First-principles data

Compound; Symmetry; Case; Method; Result
GeN2OSi; Cc, #9; -1% uniaxial strain along [100]; PET-MAD-S 1.6+D3(BJ) (machine-learned potential); "energy difference ΔE with respect to the unstrained lattice 0.824 meV per atom; longitudinal stress in uniaxial tension (+) or compression (−) -2.085 GPa"
ordered LiTa0.5Nb0.5O3; R-3, #148; +1.5% uniaxial strain along [0001]; MS2; m_e* 0.61 m_e